Crystal & Symmetry & Method & Average volume per atom [Å³ per atom] \\
\hline
ordered Pt$_2$Ge$_{0.5}$Si$_{0.5}$ & P4/mmm & DFT-PBEsol & 15.9 \\